r2SCAN with HSE06 band edges predicts that a P self-interstitial in ordered Ga₀.₅Al₀.₅P (space group I-42d) (remark: further charges may be stable) has an emission width at 300 K (hole capture at charge -1) of 0.28 eV.

r2SCAN meta-GGA predicts that the (0 0 1) face of LaCu₂Si₂ (space group I4/mmm) (terminated by half a layer of La over Si) has a surface energy of 1.70 J/m2.

r2SCAN+rVV10 with HSE06 band edges gives Br incorporated on the I sublattice in Re₆Se₇I₄ (space group R3c) (6a site at x = 0, y = 0, z = 0.14, in equilibrium with the competing phases the host would decompose into) a formation energy with Fermi level in mid gap of 0.29 eV.

r2SCAN meta-GGA gives the F-Mg pair (F_{O}–Mg_{Ti}) in anatase TiO₂ a lowest energy found relative to the nearest pair (charge -1, 3.87 Å apart) of 0.37 eV, a lowest energy found relative to the nearest pair (charge -1, 4.24 Å apart) of 0.40 eV and a lowest energy found relative to the nearest pair (charge -1, 4.27 Å apart) of 0.22 eV.

r2SCAN+rVV10 with HSE06 band edges gives a Bi vacancy defect in AgBiP₂S₆ (space group P-1) (in the growth regime where the defect forms most readily) (remark: further charges may be stable) a formation energy with Fermi level at valence band top (charge +1) of 1.72 eV, a formation energy with Fermi level at valence band top (charge -1) of 2.64 eV, a formation energy with Fermi level at valence band top (charge -2) of 3.18 eV and a formation energy with Fermi level at valence band top (charge -3) of 3.96 eV.

r2SCAN with HSE06 band edges gives Sm incorporated on the Te sublattice in zincospiroffite (Zn₂Te₃O₈) (8f lattice site located at 0.14, 0.2, 0.05) (remark: further charges may be stable) a unpaired electrons outside 4f shells (charge +1) of 0.00, a unpaired electrons outside 4f shells (charge 0) of 1 and a unpaired electrons outside 4f shells (charge -1) of 0.00.

HSE06 hybrid DFT gives the Hf-N pair (Hf_{Al}–N_{O}) in α-Al₂O₃ (remark: Hf_Al–N_O(+4) may not be converged; shallow levels aren't counted) a highest stable charge of 4 e.

r2SCAN meta-GGA gives the (1 1 0) face of NiAlCr₄S₈ (space group F-43m) (terminated by S (out of CrS₂) over CrS (out of CrS₂), NiAlCr₂S₄ and CrS₂, from the bulk band edges) an electron affinity of 4.95 eV.

r2SCAN meta-GGA gives the (001) surface of ScRh2Ge (space group I4/mmm) (ending in half a plane of ScGe over 2 Rh) a work function of 3.28 eV.

r2SCAN+rVV10 with HSE06 band edges gives Si on Al's site in MgAl2Se4 (space group R-3m) a unpaired electrons (charge +1) of 0.00, a unpaired electrons (charge 0) of 1 and a unpaired electrons (charge -1) of 0.00.

r2SCAN meta-GGA gives a neutral O vacancy defect in CuWO₄ (space group P-1) (2i, frac. coords. 0.16 0.77 0.8, μ_O at the O-rich limit) a unrelaxed formation energy of 4.28 eV and a change of net moment of 0.1 μB.

r2SCAN+rVV10 with HSE06 band edges predicts that a Cs vacancy defect in Cs₃Al₂Sb₃ (space group P2₁/m) (Wyck. 2e, frac. coords 0.35 0.25 0.94, defect's lowest-energy growth limit) has a formation energy with Fermi level in mid gap of 0.48 eV.

r2SCAN meta-GGA predicts that a randomly substituted solid solution of (MgₓNi₁₋ₓ)₂Si (x = 0.619) (space group Fm-3m) (remark: The cell didn't keep the structure that is given, since its atoms moved up to 2.8 Å from their sites and it was strained by 13%, so its values are those of a distorted form) has a formation energy of -0.21 eV/atom.

r2SCAN meta-GGA gives the (0 1 0) face of Mn₂CoSn₃ (space group Cmmm) (terminated by half a layer of CoSn over Sn) a tensile surface stress averaged over directions of 0.9 N/m.

r2SCAN meta-GGA gives the Al-N pair (Al_{Si}–N_{Si}) in diamond cubic Si (space group Fd-3m) a binding energy (positive if they attract) (Al_Si(-1) + N_Si(+1) → Al_Si–N_Si(0)) of 1.58 eV and a binding energy (positive if they attract) (Al_Si(-1) + N_Si(0) → Al_Si–N_Si(-1)) of 1.02 eV.

r2SCAN meta-GGA gives a random alloy of BaMo0.1W0.9O4 (space group I41/a) a formation energy of -2.86 eV/atom.